DFT results

When the reaction CHNH* → CH* + NH* on Sc/Si-terminated ScSi(010) (axes c < a < b) is calculated with RPBE//rev-vdW-DF2 (remark: not checked against measurements), the reaction energy with each species adsorbed separately is -0.16 eV.